Computed values

Calculations on a C-for-N substitution (C_{N}) (site 1 of 4) in Sc6GaN7 [I4/mmm, #139] (2.86% C) with HSE06 hybrid DFT yield a computed energy gap between occupied and unoccupied states of 0.000 eV.
Calculations on Ru4Al7Sb [P-1, #2] (far pair) with DFT-LDA yield a computed energy gap between occupied and unoccupied states of 0.000 eV.
Calculations on Rh substituting for Hg in HgTe [F-43m] (1 in 16) with DFT (PBEsol) yield a computed energy gap between occupied and unoccupied states of 0.000 eV.
Calculations on neutral Se on the W site (Se_{W}) (site 3 of 3) in ordered WSe0.5Te1.5 [P-6m2, #187] (48-atom cell) with HSE06 hybrid DFT yield a computed energy gap between occupied and unoccupied states of 0.000 eV.
With DFT (PBEsol), we obtain for a Sb-for-Te substitution (Sb_{Te}) (site 2 of 6) in Hg7SeTe6 [Cm, #8] (1 in 18) a computed energy gap between occupied and unoccupied states of 0.000 eV.
Calculations on InGa4AlSb6 [P2] with WC yield a computed energy gap between occupied and unoccupied states of 0.022 eV.
Calculations on neutral Ir on the Sn site (Ir_{Sn}) in TiMnIrSn [F-43m, #216] (32-atom cell) with r2SCAN meta-GGA (remark: doubtful: the moment doesn't fit the electron count, so bands are partly filled on this k-mesh) yield a computed energy gap between occupied and unoccupied states of 0.000 eV.
Calculations on Br substituting for Fe (site 1 of 2) in FeSi2 [Cmce] (4.17% Br) with r2SCAN meta-GGA yield a computed energy gap between occupied and unoccupied states of 0.074 eV.